Formula & Space group & System & Method & Remark & Result & lab value \\
\hline
Sn$_3$SiGe$_5$C$_9$ & P31m & -1% isotropic strain within the (0001) plane & SevenNet-0 (machine-learned potential) & - & cell volume per atom 13.3 Å³ per atom & - \\
WSnS$_3$Se & P3m1 & - & DFT-LDA & - & mean density of states in a window of roughly ±0.2 eV centred on E$_F$ 0.217 states/eV per atom & - \\
ordered Si$_{0.5}$Sn$_{0.5}$ & Imm2 & - & DFT (PBEsol) & - & cell volume per atom 26.8 Å³ per atom & - \\
AlBAsSb & R3m & -0.75% isotropic strain within the (0001) plane & DFT (PBE) & - & cell volume per atom 21.3 Å³ per atom & - \\
Cs$_2$Ni$_3$ZrF$_{12}$ & R$\bar{3}$m & - & DFT (PBE) & doubtful & m$_e$* 3.37 mₑ & - \\
wurtzite aluminum nitride & - & - & HSE06 hybrid DFT & - & computed lowest direct band-gap energy E$_{dir}$ 5.748 eV & band gap = 6.2 eV (adamantine, 300 K) \\
La$_2$YLuO$_6$ & P3m1 & - & MACE-MPA-0 (machine-learned potential) & - & cell volume per atom 15.0 Å³ per atom & - \\
Co3PdB2 & Fmm2 & - & PET-OMat-S (machine-learned potential) & - & lowest optical phonon frequency at Γ (imaginary shown as negative) -59.54 cm^-1 & - \\
VWSe$_4$ & P$\bar{6}$m2 & - & DFT (PBE) & - & magnetic moment per atom 0.15 Bohr magnetons per atom & - \\
LiBiO3 & R-3c & - & SCAN & - & computed energy band gap 0.90 eV & LiBiO3 (Pccn): optical gap = 1.8 eV (diffuse reflectance) \\
Sr$_3$Zr$_3$Sn$_2$C$_2$ & P$\bar{4}$m2 & - & PBE+rVV10L & doubtful: it includes the strain energy of another functional's geometry & E$_{form}$ -0.20 eV atom⁻¹ & - \\
ZrSnO4 & Cmmm & - & DFT (PBEsol) & - & computed lowest direct band-gap energy E$_{dir}$ 1.931 eV & - \\
Al$_3$PAs$_2$ & P3m1 & -3% [11$\bar{2}$0] uniaxial strain & GFN1-xTB (tight binding) & - & cell volume per atom 21.2 Å³ per atom & - \\
PbSnAs$_2$ & R3m & - & HSE06 hybrid DFT & - & computed lowest direct band-gap energy E$_{dir}$ 0.922 eV & - \\
Cu$_2$ScGaO$_4$ & P$\bar{3}$m1 & - & GW (G₀W₀@PBE) & - & computed energy band gap 1.96 eV & - \\
anti-K2NiF4-type Ca$_4$Sb$_2$O & - & +1.6% isotropic strain within the (001) plane & DFT (PBEsol) & - & lowest optical phonon frequency at Γ (imaginary shown as negative) 80.07 cm^-1 & - \\
zinc-blende copper(I) chloride & - & +2% [001] uniaxial strain & DFT (PBEsol) & - & lowest optical phonon frequency at Γ (imaginary shown as negative) 164.2 cm^-1 & - \\
Bi$_2$Fe$_2$Co$_2$O$_9$ & P2$_1$/c & - & r2SCAN meta-GGA & - & highest spin moment of any atom 4.050 μ_B & - \\
ordered Ga$_{0.5}$Al$_{0.5}$Sb & P3m1 & +1.5% [1$\bar{1}$00] uniaxial strain & PET-OMat-S+D3(BJ) (machine-learned potential) & without LO-TO splitting & top zone-centre optical mode 317 cm^-1 & - \\
siderite (iron carbonate) & - & ferromagnetic (0001) sheets with alternating magnetization & rVV10 & doubtful: it includes the strain energy of another functional's geometry & energy difference E − E(FM start) 10.65 meV per Fe atom & - \\
ordered AlP$_{0.5}$As$_{0.5}$ & R3m & - & DFT (PBEsol) & without LO-TO splitting & top zone-centre optical mode 417 cm^-1 & - \\
artroeite (H$_2$PbAlO$_2$F$_3$) & - & +1.2% isotropic strain within the (001) plane & HSE06@PBE & - & computed energy band gap 5.85 eV & - \\
MgCd2Zn2S5 & R3m & - & rVV10+U & - & harmonic mean of the directional hole effective masses 0.454 mₑ & - \\
YScIn$_2$N$_4$ & P2/m & -0.5% [100] uniaxial strain & DFT (PBEsol) & - & computed lowest direct band-gap energy E$_{dir}$ 2.134 eV & - \\
VS2 & - & sheet, -3% uniaxial strain in its plane, at right angles to a shortest lattice vector & DFT-LDA & - & WF 6.10 eV & - \\
WMn$_3$O$_8$ & C2/m & in the CrMn$_3$O$_8$ lattice & DFT (PBE) & - & magnetic moment per atom 0.26 Bohr magnetons per atom & - \\
TaNbC2 & P4/mmm & at 10 GPa & PET-OMat-S (machine-learned potential) & - & cell volume per atom 11.0 Å³ per atom & - \\
S & P3121 & - & PBE+D3(BJ) & - & lowest optical phonon frequency at Γ (imaginary shown as negative) 126.6 cm^-1; one-third of the trace of the high-frequency dielectric tensor 5.974; polarization-averaged long-wavelength refractive index 2.444; optical anisotropy Δn (n$_e$ − n$_o$) 0.839 & S (orthorhombic, Fddd): refractive index = 2.08 (mean over the principal directions); S (rhombic, Fddd): size of the birefringence = 0.29 (at 589 nm) \\
ordered GaP$_{0.6}$As$_{0.4}$ & R3m & - & MACE-MPA-0 (machine-learned potential) & - & lowest optical phonon frequency at Γ (imaginary shown as negative) 49.34 cm^-1 & - \\
Al$_3$P$_2$As & P3m1 & - & HSE06 hybrid DFT & - & computed lowest direct band-gap energy E$_{dir}$ 3.123 eV & - \\
ReMoO$_6$ & P4mm & - & DFT (PBEsol) & without LO-TO splitting & top zone-centre optical mode 947 cm^-1 & - \\
MnZn$_3$Cr$_8$O$_{16}$ & C222 & - & PBE+U & - & cell volume per atom 11.0 Å³ per atom & - \\